Compound & Space group & Functional & Result \\
\hline
Sc2Au3Zn & P-3m1 & r²SCAN & electrons per atom (filled shells, Sc 3d) 2.0; band centre from the Fermi level (filled shells, Sc 3d) -2.65 eV; electrons per atom (filled shells, Au 5d) 9.6; band centre from the Fermi level (filled shells, Au 5d) -5.17 eV; electrons per atom (filled shells, Zn 3d) 10; band centre from the Fermi level (filled shells, Zn 3d) -7.53 eV \\
RbNaSr$_2$Br$_6$ & R3, no. 146 & r²SCAN+rVV10 & electrons per atom (filled shells, Rb 4p) 6.0; band centre from the valence band top (filled shells, Rb 4p) -8.74 eV; electrons per atom (filled shells, Br 4p) 5.8; band centre from the valence band top (filled shells, Br 4p) -0.76 eV \\
NaHgSb & P6$_3$mc, no. 186 & r²SCAN+rVV10 & electrons per atom (filled shells, Hg 5d) 9.9; band centre from the Fermi level (filled shells, Hg 5d) -7.87 eV; electrons per atom (filled shells, Sb 5s) 1.8; band centre from the Fermi level (filled shells, Sb 5s) -9.60 eV; electrons per atom (filled shells, Sb 5p) 4.4; band centre from the Fermi level (filled shells, Sb 5p) -2.66 eV \\
BaAg$_2$Te$_2$ & I4/mmm, no. 139 & r²SCAN+rVV10 & electrons per atom (filled shells, Te 5p) 5.1; band centre from the valence band top (filled shells, Te 5p) -2.39 eV \\
TaRu$_2$P & Pnma, no. 62 & r²SCAN & electrons per atom (filled shells, Ta 5d) 4.0; band centre from the Fermi level (filled shells, Ta 5d) -2.93 eV; electrons per atom (filled shells, Ru 4d) 7.2; band centre from the Fermi level (filled shells, Ru 4d) -3.15 eV; electrons per atom (filled shells, P 3p) 3.4; band centre from the Fermi level (filled shells, P 3p) -5.73 eV \\
Ti$_3$Zn$_2$Ga$_2$ & Cmmm, no. 65 & r²SCAN & electrons per atom (filled shells, Ga 4p) 2.6; band centre from the Fermi level (filled shells, Ga 4p) -3.22 eV \\
SrAu$_4$Ge$_2$ & C2/m, no. 12 & r²SCAN & electrons per atom (filled shells, Au 5d) 9.7; band centre from the Fermi level (filled shells, Au 5d) -4.58 eV; electrons per atom (filled shells, Ge 4s) 1.6; band centre from the Fermi level (filled shells, Ge 4s) -8.98 eV; electrons per atom (filled shells, Ge 4p) 3.2; band centre from the Fermi level (filled shells, Ge 4p) -3.53 eV \\
NaZn$_2$(HPO$_4$)(PO$_4$) & P$\bar{1}$, no. 2 & r²SCAN & electrons per atom (filled shells, Zn 3d) 9.9; band centre from the valence band top (filled shells, Zn 3d) -3.81 eV; electrons per atom (filled shells, H 1s) 0.4; band centre from the valence band top (filled shells, H 1s) -7.69 eV; electrons per atom (filled shells, P 3p) 1.1; band centre from the valence band top (filled shells, P 3p) -5.07 eV \\
Ti2NiRh2 & Cmc21 & r²SCAN & electrons per atom (filled shells, Ti 3d) 2.8; band centre from the Fermi level (filled shells, Ti 3d) -2.65 eV; electrons per atom (filled shells, Ni 3d) 8.8; band centre from the Fermi level (filled shells, Ni 3d) -2.17 eV; electrons per atom (filled shells, Rh 4d) 8.3; band centre from the Fermi level (filled shells, Rh 4d) -3.35 eV \\
La$_6$Mg$_5$Ga & Cmmm, no. 65 & r²SCAN & electrons per atom (filled shells, La 5d) 2.6; band centre from the Fermi level (filled shells, La 5d) -1.19 eV; electrons per atom (filled shells, La 4f) 0.1; band centre from the Fermi level (filled shells, La 4f) -0.69 eV; electrons per atom (filled shells, Ga 4s) 1.3; band centre from the Fermi level (filled shells, Ga 4s) -5.87 eV \\
RbCuGaF6 & C2 & r²SCAN+U & electrons per atom (filled shells, Rb 4p) 6.0; band centre from the valence band top (filled shells, Rb 4p) -7.55 eV; electrons per atom (filled shells, Cu 3d) 9.1; band centre from the valence band top (filled shells, Cu 3d) -2.80 eV; electrons per atom (filled shells, Ga 4s) 0.4; band centre from the valence band top (filled shells, Ga 4s) -6.00 eV \\
SrPtSi$_3$ & I4mm, no. 107 & r²SCAN & electrons per atom (filled shells, Pt 5d) 9.0; band centre from the Fermi level (filled shells, Pt 5d) -4.56 eV; electrons per atom (filled shells, Si 3p) 2.9; band centre from the Fermi level (filled shells, Si 3p) -3.86 eV \\
Cr$_2$VTe$_4$ & Cm, no. 8 & r²SCAN & electrons per atom (filled shells, Te 5p) 4.5; band centre from the Fermi level (filled shells, Te 5p) -3.11 eV \\
Sr$_2$Pd$_6$GaAs & R$\bar{3}$m, no. 166 & r²SCAN & electrons per atom (filled shells, Pd 4d) 9.4; band centre from the Fermi level (filled shells, Pd 4d) -2.56 eV; electrons per atom (filled shells, Ga 4s) 1.2; band centre from the Fermi level (filled shells, Ga 4s) -6.84 eV; electrons per atom (filled shells, Ga 4p) 2.3; band centre from the Fermi level (filled shells, Ga 4p) -2.56 eV \\
Fe$_3$(AsO$_4$)$_2$(O$_2$)$_4$ & P1, no. 1 & r²SCAN+U & electrons per atom (filled shells, O 2p) 4.5; band centre from the valence band top (filled shells, O 2p) -3.48 eV \\
CsNaWBr6 & P-31c, trigonal & r²SCAN+U+rVV10 & electrons per atom (filled shells, Cs 5p) 6.0; band centre from the valence band top (filled shells, Cs 5p) -7.20 eV; electrons per atom (filled shells, W 5d) 4.3; electrons per atom (filled shells, Br 4p) 5.5; band centre from the valence band top (filled shells, Br 4p) -1.84 eV \\